Calculated properties

Crystal, Symmetry, Theory, Remark, Result
NiBF₆, P-1, r2SCAN+U, the magnetic order is undecided, maximum local magnetic moment 1.72 Bohr magnetons; Js 0.13 T; energy advantage of parallel spin alignment over the best alternative arrangement 0.0 meV per magnetic atom
Fe₃MoO₆, Ia-3, HSE06, the magnetic order is undecided, maximum local magnetic moment 3.98 Bohr magnetons; Js 0.22 T